Rb2Y2TeS3 (P3m1) was studied in r2SCAN + spin-orbit coupling, where its spin-splitting energy ΔE (VB) equals 0.00 meV and its conduction-band spin splitting Δc equals 0.00 meV.